First-principles data

TiIrO$_4$ (space group Pmn2$_1$), neutral Ir on the Ti site ($\mathrm{Ir_{Ti}}$), 48-atom simulation cell / HISS / density of states within about 0.4 eV of the Fermi energy: 0.217 states/eV per atom
RuSn2 (space group I4/mcm), Pt substituting for Ru, 1 in 8 / optPBE-vdW / density of states within about 0.4 eV of the Fermi energy: 0.579 states/eV per atom
CaZn$_2$AlSi (space group I$\bar{4}$m2), neutral Zn on the Al site ($\mathrm{Zn_{Al}}$), 25-atom simulation cell / HSE06 / density of states within about 0.4 eV of the Fermi energy: 0.189 states/eV per atom
NbW6Al (space group C2/m) / HSE06 / density of states within about 0.4 eV of the Fermi energy: 0.461 states/eV per atom
Au12AgZn3 (space group P4/mmm) / r2SCAN / density of states within about 0.4 eV of the Fermi energy: 0.276 states/eV per atom
Ba$_2$CuGeSi$_2$ (space group Fmmm), neutral Cu vacancy ($\mathrm{V_{Cu}}$), 24-atom simulation cell / BEEF-vdW / density of states within about 0.4 eV of the Fermi energy: 0.402 states/eV per atom
Pb$_2$FeNbO$_6$ (space group I4/mmm) / BEEF-vdW (remark: not the ground state) / density of states within about 0.4 eV of the Fermi energy: 0.136 states/eV per atom / near-E$_F$ spin polarization: 3.24 % / maximum site-projected spin moment: 3.996 μ_B [measured: PbFe0.5Nb0.5O3 (alloy, rhombohedral perovskite, R3): ordered moment = 2.55 μB (polycrystal, for Fe, 4.2 K, neutron diffraction)]
Cr3Si-type V$_3$Ni, Pb-for-Ni substitution ($\mathrm{Pb_{Ni}}$), substitution level 1/8 / HSE12s / density of states within about 0.4 eV of the Fermi energy: 0.804 states/eV per atom
Ba2AgB2O6 (space group C2/m) / HSE06 / density of states within about 0.4 eV of the Fermi energy: 0.084 states/eV per atom
Mg2Cd2Hg4Te3Se5 (space group I4mm) / HSE06 / density of states within about 0.4 eV of the Fermi energy: 0.312 states/eV per atom
GaGe2Sb (space group I-42d) / r2SCAN / density of states within about 0.4 eV of the Fermi energy: 0.036 states/eV per atom / Voigt–Reuss–Hill shear modulus: 39.85 GPa / E$_{Hill}$: 97.18 GPa / elastic stiffness constant C$_{11}$: 95.76 GPa / elastic stiffness constant C$_{12}$: 39.75 GPa / elastic stiffness constant C$_{13}$: 37.85 GPa
Mg$_4$Y$_5$Ag (space group P4/mmm) / optB88-vdW / density of states within about 0.4 eV of the Fermi energy: 1.047 states/eV per atom
Co$_3$PdN (space group Pm$\bar{3}$m), In-for-Pd substitution ($\mathrm{In_{Pd}}$), substitution level 1/8 / AM05 / density of states within about 0.4 eV of the Fermi energy: 1.127 states/eV per atom / near-E$_F$ spin polarization: -64.77 % / total spin moment per cell: 37.83 μ_B / maximum site-projected spin moment: 1.539 μ_B
Ti$_4$Co$_7$Ge$_6$ (space group Im$\bar{3}$m), Ir-for-Ge substitution ($\mathrm{Ir_{Ge}}$), substitution level 1/12 / HSE06 / density of states within about 0.4 eV of the Fermi energy: 0.259 states/eV per atom
Sn$_3$Te$_2$S$_2$ (space group P$\bar{1}$), Bi-for-Te substitution ($\mathrm{Bi_{Te}}$), substitution level 1/10 / rev-vdW-DF2 / density of states within about 0.4 eV of the Fermi energy: 0.371 states/eV per atom
KNa$_2$Ga$_3$Te$_6$ (space group C2/m) / OFR2 / density of states within about 0.4 eV of the Fermi energy: 0.332 states/eV per atom
Pb$_4$Si$_4$Ge$_3$C$_5$ (space group Imm2) / vdW-DF2 / density of states within about 0.4 eV of the Fermi energy: 0.304 states/eV per atom
A15 Ti$_3$Au, Cr-for-Ti substitution ($\mathrm{Cr_{Ti}}$), substitution level 1/24 / PBEsol / density of states within about 0.4 eV of the Fermi energy: 1.017 states/eV per atom / near-E$_F$ spin polarization: 0.40 % / total spin moment per cell: 0.505 μ_B / maximum site-projected spin moment: 1.165 μ_B
ZrAl2Si (space group I4/mmm), Cd substituting for Al, 1 in 18 / PBEsol / density of states within about 0.4 eV of the Fermi energy: 0.358 states/eV per atom
Ti2Ni-type Hf$_2$Rh, neutral Rh vacancy ($\mathrm{V_{Rh}}$), 24-atom simulation cell / r2SCAN / density of states within about 0.4 eV of the Fermi energy: 0.843 states/eV per atom
UCuSb$_2$ (space group P4/nmm) / rVV10 / density of states within about 0.4 eV of the Fermi energy: 1.368 states/eV per atom / near-E$_F$ spin polarization: 75.99 % / maximum site-projected spin moment: 2.137 μ_B
Nb$_2$MoSe$_2$Te$_4$ (space group P3m1), S-for-Se substitution ($\mathrm{S_{Se}}$) (site 1 of 2), substitution level 1/8 / HSE06 (remark: doubtful: the cells may differ in a second way, such as a distortion that only some of them made, so their differences needn't come from the stated change) / density of states within about 0.4 eV of the Fermi energy: 0.471 states/eV per atom
A15 Cr$_3$Ge, Al-for-Cr substitution ($\mathrm{Al_{Cr}}$), substitution level 1/24 / HSE06 / density of states within about 0.4 eV of the Fermi energy: 0.490 states/eV per atom
SrMgRh$_2$Ge$_2$ (space group P4mm) / WC / density of states within about 0.4 eV of the Fermi energy: 0.413 states/eV per atom
kotulskite (palladium monotelluride), P-for-Pd substitution ($\mathrm{P_{Pd}}$), substitution level 1/16 / HSE06 / density of states within about 0.4 eV of the Fermi energy: 0.433 states/eV per atom
SrCoRuGe$_2$ (space group I$\bar{4}$m2) / GAM / density of states within about 0.4 eV of the Fermi energy: 0.562 states/eV per atom
Hf$_2$V$_3$Rh (space group R$\bar{3}$m), neutral Rh on the Hf site ($\mathrm{Rh_{Hf}}$), 24-atom simulation cell / r2SCAN / density of states within about 0.4 eV of the Fermi energy: 0.985 states/eV per atom
NiAs-type ScTe (space group P63/mmc), B substituting for Te, 5.56% B / r2SCAN-L / density of states within about 0.4 eV of the Fermi energy: 0.749 states/eV per atom
Pt$_5$In (space group C2/m), neutral Pt vacancy ($\mathrm{V_{Pt}}$) (site 3 of 3), 36-atom simulation cell / HSE03 / density of states within about 0.4 eV of the Fermi energy: 0.690 states/eV per atom
RhBiS$_2$ (space group R$\bar{3}$m), Cl-for-S substitution ($\mathrm{Cl_{S}}$), substitution level 1/14 / LDA / density of states within about 0.4 eV of the Fermi energy: 0.243 states/eV per atom
AuCu I, Ga-for-Cu substitution ($\mathrm{Ga_{Cu}}$), substitution level 1/16 / LDA / density of states within about 0.4 eV of the Fermi energy: 0.295 states/eV per atom
ScFeIn$_5$ (space group Pmmm) / r2SCAN / density of states within about 0.4 eV of the Fermi energy: 0.392 states/eV per atom / maximum site-projected spin moment: 2.544 μ_B